Simulation summary

Crystal & Symmetry & Case & Functional & Remark & Result \\
\hline
gallium mononitride & P63mc & Ga vacancy at the perfect basal screw dislocation, Burgers vector 1/3⟨11-20⟩, line along ⟨11-20⟩, core structure: shuffle set, in the middle of a six-membered ring, one defect per 12.7 Å of line & HSE06 on r2SCAN geometries & not checked against measurements & +3/0 charge-state transition energy in the bulk crystal, away from the dislocation, referenced to the bulk valence band edge 0.82 eV; 0/-1 charge-state transition energy in the bulk crystal, away from the dislocation, referenced to the bulk valence band edge 1.46 eV; -1/-2 charge-state transition energy in the bulk crystal, away from the dislocation, referenced to the bulk valence band edge 1.95 eV; -2/-3 charge-state transition energy in the bulk crystal, away from the dislocation, referenced to the bulk valence band edge 2.08 eV \\
diamond cubic Si & Fd-3m & Al on Si's site next to Te on Si's site, charge 0, spin 1/2, about C3v symmetry, nucleus: Al with 3 Si at 2.40 Å and 1 Te at 2.69 Å, part of the defect, 4.27 Å from the atom with the most spin & r2SCAN on HSE06 geometries & the cell is far too small for this state; the isotropic part lacks core polarization & ²⁷Al Fermi contact coupling A_iso 8.63 MHz; ²⁷Al anisotropic hyperfine constant b (A∥ = a + 2b) 1.24 MHz \\
bare Mo(110) surface & - & band of the C-H stretch of CH3 bonded to Ga and Mo (the higher in wavenumber of 2 such; one mode per cell) at the reacting site after the step GaMe3 → GaMe2* + Me*, 1.1 nm² surface cell & rev-vdW-DF2 & such values missed their lab check in r2SCAN+rVV10; the product may have lower forms & ω_harm 2949 cm-1 \\
the reaction ScCp2Cl* → ScCp2* + Cl* on Al/Sc-terminated Al3Sc(111) precovered with 6.9 Cl per nm² & - & 2.03 nm² cell & rev-vdW-DF2 & the barrier may be too high, as the path starts above the reactants' lowest state & Sc-Cl separation at the saddle point for the dissociating bond 3.51 angstrom; ν‡ (magnitude of the imaginary frequency, fixed slab) 14 cm-1; net Bader charge of the adsorbate at the transition state -0.26 e; zero-point energy contribution to the forward activation barrier -0.01 eV \\
amorphous In-Ga-Zn-O (In:Ga:Zn = 3:2:1) & - & O atom (bonded to 4 In; 3.90 Å from the defect) at an O vacancy (charge 0; the missing O was bonded to 4 In; nearest metals In at 1.7 Å, In at 2.1 Å, In at 2.1 Å, In at 2.3 Å and Ga at 3.3 Å) & r2SCAN & such values missed their lab check; a learned potential made the glass & ¹⁷O C_Q 2.72 MHz; quadrupole asymmetry parameter η 0.75 \\
amorphous In-Ga-Zn-O (In:Ga:Zn = 1:4:1) & - & O atom (bonded to 2 Ga and 1 Zn; 2.52 Å from the defect) at an O vacancy holding two H (charge +2; as one H on metal and a hydroxyl; the missing O was bonded to 3 Ga and 1 Zn; nearest metals Ga at 1.8 Å, Ga at 2.0 Å, Ga at 2.4 Å, Zn at 2.7 Å and Ga at 3.5 Å) & HSE06 on r2SCAN geometries & such values missed their lab check; a learned potential made the glass & ¹⁷O C_Q 6.33 MHz \\
fluorinated monoclinic HfO2(-111) with a surface F density of 18.3 × 10¹⁴ cm⁻² & - & Co atom (bonded to 7 C) of intact adsorbed CoCp(CO)2, adsorption density 0.76 nm⁻² & r2SCAN ΔSCF on r2SCAN+rVV10 geometries & not checked against measurements; the surface is metastable, as it has a lower form; a bond of the surface opens; less sure for a transition metal in a compound & Co 2p3/2 binding energy shift with respect to Co bonded to 7 C in gas-phase CoCp(CO)2 0.43 eV; initial-state part of the Co 2p3/2 shift (relative to Co bonded to 7 C in gaseous CoCp(CO)2) 1.42 eV; final-state (screening) part of the Co 2p3/2 shift (relative to Co bonded to 7 C in gaseous CoCp(CO)2) -0.99 eV \\
α-quartz SiO2(10-10) with 7.6 vicinal silanol groups per nm² & - & reaction O-H* + AlMe3 → O-AlMe2* + CH4 (first ligand exchange), 1.31 nm² supercell & transition-state theory on ωB97M-V//r2SCAN+rVV10 & r2SCAN+rVV10 missed its lab check on barriers & log rate (base 10, s⁻¹ per free site) with the gas at 1 Torr as the initial state, at 200 °C 4.8; log rate (base 10, s⁻¹ per free site) with the gas at 1 Torr as the initial state, at 300 °C 3.8; log rate (base 10, s⁻¹ per free site) with the gas at 1 Torr as the initial state, at 400 °C 3.1; log10 of the surface reaction rate constant in s⁻¹, starting from the adsorbed state, at 100 °C 5.5; log10 of the surface reaction rate constant in s⁻¹, starting from the adsorbed state, at 200 °C 7.0; log10 of the surface reaction rate constant in s⁻¹, starting from the adsorbed state, at 300 °C 7.9 \\